Q: What does r2SCAN+rVV10 give for the Zn_Al defect in manganese aluminum (space group Pm-3m) (1 in 16) (remark: doubtful)?
A: The cell spin magnetic moment is 51.62 μ_B.

Q: What does r2SCAN give for the (10-10) surface of TiNbGe (space group P-62m) (17.8 Å film)?
A: The mean NN distance is 2.607 Å, the slab thickness between the outermost nuclei is 16.34 Å and the shortest interatomic distance d_min is 2.519 Å.

Q: What does PBEsol give for the Te_i[0] defect in Y5Ni2Te (space group Fmmm) (32-atom cell) (remark: doubtful: it relaxed to a cell whose proportions differ from the given one's by over 8%)?
A: The density of electronic states g(E) within roughly 0.4 eV on either side of the Fermi level is 0.957 states/eV per atom.

Task: estimate the r2SCAN result for KNaGdTaO5 (space group P4/nmm).
Answer: maximum local spin moment 6.944 μ_B

Q: What does SOGGA give for neptunium diantimonide(110) (space group Cmce) (4.3 Å film)?
A: The calculated band gap is 0.00 eV.

Q: What does optB86b-vdW give for the Zn_Al defect in ordered In0.8Al0.2P0.8As0.2 (space group I-4m2) (1 in 5)?
A: The calculated maximum bandgap in the neighbourhood of the Fermi energy is 0.658 eV and the calculated HOMO-LUMO gap is 0.000 eV.

Q: What does PBEsol give for TaW5Mo4 (space group P4/mmm)?
A: The wavenumber of the lowest-lying optical phonon at the Brillouin zone centre (negative if imaginary) is 57.76 cm⁻¹.

Task: estimate the HSE06 result for the Ti_Rh[0] defect in TiRh2Si (space group I4/mmm) (32-atom cell).
Answer: density of electronic states g(E) within roughly 0.4 eV on either side of the Fermi level 0.234 states/eV per atom

Q: What does LDA give for Mg3YSc3(0001) (space group P6_3/m) (13.1 Å film)?
A: The density of electronic states g(E) within roughly 0.2 eV on either side of the Fermi level is 1.750 states/eV per atom.

Task: estimate the PBEsol result for In2B2As3Sb (space group Cm).
Answer: wavenumber of the lowest-lying optical phonon at the Brillouin zone centre (negative if imaginary) 22.82 cm⁻¹

Task: estimate the rVV10 result for a sheet of VPt2SSe5 (space group Cm) (1 layer).
Answer: maximum local spin moment 1.087 μ_B

Task: estimate the PBEsol result for a neutral N vacancy (next to 1 Mo, 4 Ti and 1 Zr) in Zr2Ti4MoN7 (space group P-1) (42-atom cell) (remark: doubtful: this method may have relaxed the cell to another structure than the given one).
Answer: density of electronic states g(E) within roughly 0.4 eV on either side of the Fermi level 0.428 states/eV per atom

Task: estimate the r2SCAN result for Sc2MnGe2(100) (space group P4/mbm) (6.5 Å film) (remark: not the ground state).
Answer: surface energy γ 1.64 J m-2

Task: estimate the HSE06 result for the As_Se defect (site 1 of 6) in Cs2ZnP2Se6 (space group P-1) (1 in 24).
Answer: calculated maximum bandgap in the neighbourhood of the Fermi energy 1.363 eV, cell spin magnetic moment 1 μ_B and maximum local spin moment 0.278 μ_B

Task: estimate the PBEsol result for IrCuZnGa (space group I-4m2).
Answer: cell volume per atom 13.1 Å³ per atom

Task: estimate the r2SCAN result for Cl substituting for S (site 2 of 3) in MgCu2SiS4 (space group Pmn21) (1 in 16).
Answer: lattice parameter along the a axis 7.508 Å, lattice parameter b 6.405 Å, lattice parameter c 6.305 Å, average nearest-neighbor distance at the 4-coordinate dopant site 2.528 Å and change in cell volume per atom 1.695 %

Task: estimate the rigid-ion Morse (force field) result for zinc metatitanate (space group Cmc2_1) (remark: doubtful: it relaxed to a cell whose proportions differ from the given one's by over 8%).
Answer: cell volume per atom 10.3 Å³ per atom

Task: estimate the LDA result for Mg8In3(100) (space group C2/m) (9.6 Å film) (remark: doubtful: it includes the strain energy of another functional's geometry).
Answer: surface energy γ 0.84 J m-2

Task: estimate the HSEsol result for the S_As defect (site 6 of 6) in AlBAs2 (space group P1) (1 in 24).
Answer: calculated maximum bandgap in the neighbourhood of the Fermi energy 0.583 eV, calculated HOMO-LUMO gap 0.552 eV, cell spin magnetic moment 1 μ_B and maximum local spin moment 0.292 μ_B

Task: estimate the r2SCAN result for the Sr_i[0] defect in Sr2IrNi (space group R3m) (28-atom cell).
Answer: displacement d_max of the most displaced host atom 0.507 Å

Task: estimate the HSEsol result for TiTa8(100) (space group I4/mmm) (14.7 Å film).
Answer: electron work function 3.86 eV

Q: What does HSE06 give for the F_i[0] defect in RbHgBiBr6 (space group P312) (27-atom cell)?
A: The calculated maximum bandgap in the neighbourhood of the Fermi energy is 2.107 eV, the calculated HOMO-LUMO gap is 1.173 eV, the cell spin magnetic moment is 1 μ_B and the maximum local spin moment is 0.336 μ_B.

Q: What does WC give for the (11-20) surface of KBiSSe (space group R3m) (10.4 Å film) (remark: doubtful: it includes the strain energy of another functional's geometry)?
A: The surface energy γ is 0.54 J m-2.

Q: What does HSEsol give for Na2NiPbO4 (space group P2/m) (remark: doubtful)?
A: The calculated maximum bandgap in the neighbourhood of the Fermi energy is 2.003 eV.

Q: What does r2SCAN give for the Ga_Se[0] defect (site 1 of 2) in Y6GaAs2Se3 (space group C2/m) (36-atom cell)?
A: The mean radial displacement of the defect's first coordination shell (positive outward) is -0.050 Å and the displacement d_max of the most displaced host atom is 0.091 Å.

Q: What does PBEsol give for the Fe_Mn defect in MnRhCoGa (space group F-43m) (1 in 8)?
A: The lattice parameter along the a axis is 5.821 Å, the average nearest-neighbor distance at the 8-coordinate dopant site is 2.506 Å and the change in cell volume per atom is 0.025 %.

Task: estimate the PBEsol result for KCeSe4 (space group P4/nbm).
Answer: cell volume per atom 27.0 Å³ per atom

Q: What does PBEsol give for cesium tin(IV) chloride(10-10) (space group P-3m1) (6.2 Å film)?
A: The EA is 3.40 eV.

Task: estimate the MACE-MPA-0 (machine-learned potential) result for the (100) surface of LiCdPSe4 (space group I-4) (9.3 Å film).
Answer: surface energy γ 0.21 J m-2

Task: estimate the WC result for ScZrPtPd (space group F-43m).
Answer: density of electronic states g(E) within roughly 0.2 eV on either side of the Fermi level 0.868 states/eV per atom and mean carrier speed at the Fermi energy 4.444 10⁵ m/s

Task: estimate the PBEsol+DMFT result for the Mg_i[0] defect in MgNi2AsO6 (space group R3) (40-atom cell).
Answer: largest screened d-shell local moment in the paramagnetic phase 1.779 μ_B and largest unscreened (instantaneous) d-shell local moment 1.871 μ_B

Task: estimate the rev-vdW-DF2 result for the Mo_Nb defect (site 1 of 4) in Ta2Nb4As3P3 (space group Cm) (1 in 12).
Answer: density of electronic states g(E) within roughly 0.4 eV on either side of the Fermi level 0.276 states/eV per atom